Simulation summary

Task: estimate the DD-PBE0 on HSE06 geometries result for a Hf dopant on an Al site paired with an Al vacancy defect in θ-aluminum(III) oxide (charge 0, spin 1, on the Al site with 4 O at a mean 1.77 Å and the Al site with 4 O at a mean 1.77 Å, about Cs symmetry, nucleus: Al with 4 O at 1.74 to 1.79 Å, 1.79 Å from the atom with the most spin, mean of 2 alike) (remark: the ground state is unsure; the isotropic part lacks core polarization).
Answer: isotropic ²⁷Al hyperfine coupling a -14.2 MHz and axial ²⁷Al hyperfine coupling b (A∥ = a + 2b) 0.56 MHz